{"formula": "indium(II) sulfide", "sg": "Pnnm, #58", "case": "Zn substituting for In (Zn_In), site fraction 1/16", "xc": "r²SCAN", "unit-cell parameter a [Å]": 4.556, "cell parameter along the b axis [Å]": 10.71, "length of lattice vector c [Å]": 3.958, "average bond length at the dopant site (4 nearest neighbors) [Å]": 2.481, "ΔV_atom/V_atom [%]": -2.667}
{"formula": "FeBi2", "sg": "I4/mcm", "case": "Cd substituting for Bi, 1 in 16", "xc": "GGA-PBEsol", "unit-cell parameter a [Å]": 6.855, "length of lattice vector c [Å]": 5.579, "average bond length at the dopant site (15 nearest neighbors) [Å]": 3.307, "ΔV_atom/V_atom [%]": -1.488}
{"formula": "In3Al3P2Sb4", "sg": "P1, #1", "xc": "r²SCAN", "unit-cell parameter a [Å]": 4.315, "cell parameter along the b axis [Å]": 7.504, "length of lattice vector c [Å]": 11.51}
{"formula": "NaCl-type gallium monoarsenide", "xc": "r²SCAN", "unit-cell parameter a [Å]": 5.331, "mass density [g cm⁻³]": 6.340, "average nearest-neighbour interatomic distance [Å]": 2.666, "average bond length from As to its 6 closest atoms [Å]": 2.666, "experiment": "GaAs (zinc-blende, F-43m): density = 5.317 g/cm³ (X-ray density from lattice constant)"}
{"formula": "ScCo4Zn", "sg": "F-43m, #216", "case": "Mg substituting for Zn (Mg_Zn), site fraction 1/4", "xc": "r²SCAN", "unit-cell parameter a [Å]": 6.789, "average bond length at the dopant site (16 nearest neighbors) [Å]": 2.871, "ΔV_atom/V_atom [%]": 1.132}
{"formula": "Hf8C3N4", "sg": "C2/m, #12", "case": "Si substituting for C (Si_C) (site 1 of 2), site fraction 1/6", "xc": "r²SCAN", "unit-cell parameter a [Å]": 9.233, "cell parameter along the b axis [Å]": 9.255, "length of lattice vector c [Å]": 6.512, "average bond length at the dopant site (6 nearest neighbors) [Å]": 2.434, "ΔV_atom/V_atom [%]": 3.528}
{"formula": "Mg2AuAg", "sg": "P4/mmm", "xc": "r²SCAN", "unit-cell parameter a [Å]": 4.564, "length of lattice vector c [Å]": 3.399}
{"formula": "ScAgSnS4", "sg": "Imma", "case": "Al substituting for Sn, 1 in 4", "xc": "r²SCAN", "unit-cell parameter a [Å]": 7.543, "cell parameter along the b axis [Å]": 7.503, "length of lattice vector c [Å]": 10.77, "average bond length at the dopant site (6 nearest neighbors) [Å]": 2.457, "ΔV_atom/V_atom [%]": -2.256}
{"formula": "CaMg8Rh4", "sg": "I4/mmm, #139", "xc": "r²SCAN", "unit-cell parameter a [Å]": 9.115, "length of lattice vector c [Å]": 5.774}
{"formula": "CsCl-type PdCu", "case": "Pb substituting for Pd (Pb_Pd), site fraction 1/16", "xc": "r²SCAN", "unit-cell parameter a [Å]": 2.998, "average bond length at the dopant site (8 nearest neighbors) [Å]": 2.686, "ΔV_atom/V_atom [%]": 1.815}
{"formula": "Nb3Si2", "sg": "P4/mbm, #127", "case": "Li substituting for Si (Li_Si), with 12.5% lithium", "xc": "r²SCAN", "unit-cell parameter a [Å]": 6.752, "length of lattice vector c [Å]": 3.472, "average bond length at the dopant site (9 nearest neighbors) [Å]": 2.642, "ΔV_atom/V_atom [%]": -0.355}
{"formula": "ordered Cs0.75Na0.25Pb", "sg": "P21/m, #11", "xc": "r²SCAN", "unit-cell parameter a [Å]": 7.447, "cell parameter along the b axis [Å]": 11.16, "length of lattice vector c [Å]": 9.505}